Simulation summary

formula  symmetry  system  method  Voronoi spin population of the atom [electrons]
wurtzite GaN  No. 186  Ag at the Ga position, charge +1, spin 3/2, about C3v symmetry, nucleus: Ag with 4 N at 2.14 Å, part of the defect and with the most spin  PBEsol on HSE06 geometries  0.554